rhombohedral MgSiO3 [R3c, rhombohedral] by r2SCAN => me* 0.44 mₑ
trigonal InScAl6N8 [P3m1, trigonal] by r2SCAN => me* 0.53 mₑ
Na2AcScSe4 [P2/m] by r2SCAN (remark: doubtful) => me* 0.73 mₑ
trigonal Cd8S7O [P3m1, trigonal] by vdW-DF3-opt2 => me* 0.09 mₑ
orthorhombic Mg4MoTeO10 [Amm2, orthorhombic] by GAM => me* 3.45 mₑ
Ti2SnPtS8 [P3m1] by r²SCAN+rVV10 => me* 0.93 mₑ
tetragonal Mg4HgO5 [I4/m, tetragonal] by LAK => me* 0.32 mₑ
Cs2Au2TeSe5 [C2] by r2SCAN => me* 0.41 mₑ